formula  space group  case  theory  remark  isotropic ¹³C hyperfine coupling constant [MHz]  b(¹³C) (where A∥ = a + 2b) [MHz]
4H-SiC  P6_3mc  O_i–Cl_C, 4H polytype, charge 0, spin 1/2, on the quasi-cubic site of C, about Cs symmetry, nucleus: C with 4 Si at 1.87 to 1.89 Å, 4.34 Å from the atom with the most spin, mean of 2 alike  r2SCAN on HSE06 geometries  in a test radical the isotropic part was over 25% off the all-electron value  32.0  1.06